{"compound": "trigonal Ba3HfZr2O9", "space_group": "#164", "method": "r2SCAN", "formation energy [eV per atom]": -3.62}